Calculated properties

* Zn3TeI4 in I-4m2: r2SCAN+rVV10 formation energy -0.6 eV/atom
* Li2Cr2O7 in Pnma: r2SCAN+rVV10 volume 17 Å³/atom
* Ti9O17 in C2/m: r²SCAN formation energy -3.3 eV/atom
* ScMo2In2C2 in P6_3/mmc: r²SCAN formation energy -0.3 eV/atom
* Zr2Ti2N3 in C2/m: r²SCAN mean surface energy of the equilibrium shape 1.74 J/m², share of the equilibrium shape on its main form of face 67 %, flatness of the equilibrium shape 1.02, elongation of the equilibrium shape 1.11, sphericity of the equilibrium shape 0.83, formation energy of a 5 nm particle -1.567 eV per atom
* BaPbS2 in P2_1/c, K_Ba: the study of a defect (r2SCAN, along one configuration coordinate) room-temperature width of the acceptor's emission band 0.37 eV, defect's Huang-Rhys factor 17.0
* (0001)-oriented Y6Ni23 surface in R3m: r²SCAN surface energy 1.6 J/m2
* Ti8Al23 in P-4m2, no spin: r²SCAN density 3.34 g/cm³, cohesive energy 4.23 eV/atom, states at Fermi level 0.398 per eV per atom
* (103)-oriented C11b niobium disilicide surface in I4/mmm: r²SCAN work function 4.4 eV; vs observed: NbSi2 (P6222): work function = 4.34 eV
* Co7IrPt24 in Pm-3m: r²SCAN density 18.84 g/cm³, energy above competing phases 12 meV/atom, cohesive energy 5.62 eV/atom, states at Fermi level 0.84 per eV per atom
* Pb3O4 in P42/mbc: a search for hops corrected in HSE06 (with a learned potential, which alone relaxed some or all structures) migration barrier for interstitial Cu along the easiest path, by HSE06 0.81 eV
* YTa3O9 in P21/m: r2SCANh calculated band gap 4.8 eV
* Rh2(TeO3)3 in Pnma: r²SCAN density 6.56 g/cm³, energy above competing phases 32 meV/atom, cohesive energy 4.06 eV/atom
* YOsIr in Imma: r²SCAN formation energy -0.6 eV/atom
* Zn2NCl in Pna2_1: r²SCAN volume 17 Å³/atom
* thorium pyrophosphate (ThP2O7) in P-1: HSEsol calculated band gap 7.4 eV
* KInB2N2 in P-3m1: r²SCAN density 2.59 g/cm³, energy above competing phases 15 meV/atom, cohesive energy 5.19 eV/atom, states at Fermi level 0.13 per eV per atom
* Li4RhIrPd8Ag6In12 in F-43m, (331) surface: r2SCAN+rVV10 surface energy 1.1 J/m2
* Ni3P-type Ta3Ge: r²SCAN density 14.79 g/cm³, energy above competing phases 19 meV/atom, cohesive energy 7.25 eV/atom, states at Fermi level 0.61 per eV per atom; vs observed: density = 14.83 g/cm³ (Fe3P type, X-ray density, X-ray powder diffraction)
* Ba2SrCaCl8 in I4/mmm: HSE calculated band gap 6.2 eV
* LiMoIn26P26 in R3m: r2SCAN+rVV10 largest atomic moment 2.44 μB, magnetisation 0.00 T, lead of parallel spins over the best other order -86 meV per magnetic atom
* LiMn2FeO6 in C2/m, (001) surface: r2SCAN+U surface energy 0.3 J/m2
* aluminum antimonate (AlSbO4) in P2_12_12, H_i: the study of a defect in DD-RSH-CAM (with r2SCAN+rVV10's lattice and size correction) formation energy of interstitial H⁺ at the valence-band top, from H2 gas, by DD-RSH-CAM -3.45 eV
* (010)-oriented LaMoN3 surface in C2/c: r²SCAN surface energy 0.9 J/m2